Computed values

1. yttrium thorium phosphide YThP₂ (P4/mmm): r2SCAN meta-GGA minimum over directions of the r2SCAN phonon-limited resistivity ρ at room temperature 13.84 uOhm cm, resistivity anisotropy ρ_max/ρ_min (r2SCAN) 1.04, ρ_ph(77 K) from Ziman's formula with r2SCAN 1.88 uOhm cm, phonon-limited temperature coefficient of resistivity α (r2SCAN, 300 K) 0.38 % per K, r2SCAN Drude scattering time τ at room temperature 16.3 fs, r2SCAN plasma frequency 4.63 eV
2. calcium magnesium silicide CaMgSi (P4/nmm): r2SCAN meta-GGA electronic part of the relative permittivity at the r²SCAN level 15.60
3. Ba₂ZrO₃F₂ (I4̄m2): r2SCAN+rVV10 magnetic moment per atom 0.00 μB per atom
4. SbTeI (P3m1): r2SCAN meta-GGA electronic part of the relative permittivity at the r²SCAN level 12.91
5. rubidium copper titanium sulfide Rb₃CuTiS₄ (C2), temperature: 300: r2SCAN meta-GGA 4ph scattering rate Γ_4ph normalised by the total rate for heat-carrying modes at room temperature (BTE with r2SCAN force constants) 25 %, κ-weighted median phonon MFP (r2SCAN, BTE, 300 K) 4.5 nm
6. Ba₂AlSbO₆ (Fm3̄m): r2SCAN meta-GGA formation energy from the elements -2.70 eV atom⁻¹
7. rubidium scandium sulfide RbScS₂ (R3̄m): r2SCAN meta-GGA ρ 3.32 g cm⁻³, decomposition energy (negative if stable) -44 meV atom⁻¹, energy of cohesion 4.67 eV atom⁻¹
8. magnesium zinc fluoride Mg₂ZnF₆ (P4₂/mnm), temperature: 300: r2SCAN meta-GGA LTC in the direction of easiest heat flow at room temperature from the phonon Boltzmann equation at the r2SCAN level 10.56 W m⁻¹ K⁻¹, r2SCAN-BTE orientationally averaged lattice thermal conductivity at room temperature in the isotopically pure limit 9.66 W m⁻¹ K⁻¹, 4ph scattering rate Γ_4ph normalised by the total rate for heat-carrying modes at room temperature (BTE with r2SCAN force constants) 7 %, κ-weighted median phonon MFP (r2SCAN, BTE, 300 K) 22.0 nm